Computed values

formula	space group	functional	largest Ni–ligand distance in the first coordination shell [Å]
Mn3Ni3Sn2	Amm2	PBEsol	2.898